Simulation summary

According to binary-encounter-Bethe (BEB) theory on Hartree-Fock orbitals with an ωB97M-V threshold, gaseous BiBr2 (name: bismuth dibromide) (remark: this method missed its lab check) has a total electron ionization (EI) cross-section maximum of 12.8 Å².
According to binary-encounter-Bethe (BEB) theory on G0W0 levels//ωB97X-D3(BJ), gaseous OsOF2 (name: difluorooxoosmium) (remark: not checked against measurements) has a total electron ionization (EI) cross-section maximum of 8.98 Å² and an incident electron energy at maximum ionization cross section of 98 eV.
According to binary-encounter-Bethe (BEB) theory on G0W0 levels//ωB97X-D3(BJ), gaseous ScF2 (name: scandium difluoride) (remark: not checked against measurements) has a total electron ionization (EI) cross-section maximum of 6.36 Å² and an incident electron energy at maximum ionization cross section of 96 eV.
At the binary-encounter-Bethe (BEB) theory on Hartree-Fock orbitals with an ωB97M-V threshold level, gaseous SiBrI (name: bromoiodosilylene) (remark: this method missed its lab check) shows a total electron ionization (EI) cross-section maximum of 12.7 Å².
According to binary-encounter-Bethe (BEB) theory on G0W0 levels//ωB97X-D3(BJ), gaseous Ru(NH3) (name: ammineruthenium) (remark: not checked against measurements; a ground state's spin is unsure) has a total electron ionization (EI) cross-section maximum of 12.1 Å² and an incident electron energy at maximum ionization cross section of 60 eV.
At the binary-encounter-Bethe (BEB) theory on G0W0 levels//ωB97X-D3(BJ) level, gaseous HfCl4(OH2) (name: aquatetrachlorohafnium) (remark: not checked against measurements) shows a total electron ionization (EI) cross-section maximum of 20.1 Å² and an incident electron energy at maximum ionization cross section of 70 eV.
According to binary-encounter-Bethe (BEB) theory on Hartree-Fock orbitals with an ωB97M-V threshold, gaseous Cu(acac)(thf) (name: (acetylacetonato)(tetrahydrofuran)copper) (remark: not checked against measurements; its ionization threshold is unsure) has a total electron ionization (EI) cross-section maximum of 28.1 Å² and an incident electron energy at maximum ionization cross section of 88 eV.
At the binary-encounter-Bethe (BEB) theory on Hartree-Fock orbitals with an ωB97M-V threshold level, gaseous SeMe(SH) (name: methyl(sulfanyl)selenium) (remark: this method missed its lab check) shows a total electron ionization (EI) cross-section maximum of 11.2 Å².
At the binary-encounter-Bethe (BEB) theory on Hartree-Fock orbitals with an ωB97M-V threshold level, gaseous Si(CF3) (name: (trifluoromethyl)silicon) (remark: this method missed its lab check) shows a total electron ionization (EI) cross-section maximum of 7.38 Å².
According to binary-encounter-Bethe (BEB) theory on Hartree-Fock orbitals with an ωB97M-V threshold, gaseous GaH(NEtMe) (name: (ethylmethylamido)hydridogallium) (remark: this method missed its lab check) has a total electron ionization (EI) cross-section maximum of 13.8 Å².
At the binary-encounter-Bethe (BEB) theory on G0W0 levels//ωB97X-D3(BJ) level, gaseous ZrH3 (name: zirconium trihydride) (remark: not checked against measurements) shows a total electron ionization (EI) cross-section maximum of 7.32 Å² and an incident electron energy at maximum ionization cross section of 56 eV.
At the binary-encounter-Bethe (BEB) theory on G0W0 levels//ωB97X-D3(BJ) level, gaseous FeBr2(CO) (name: dibromo(carbonyl)iron) (remark: not checked against measurements) shows a total electron ionization (EI) cross-section maximum of 14.5 Å² and an incident electron energy at maximum ionization cross section of 74 eV.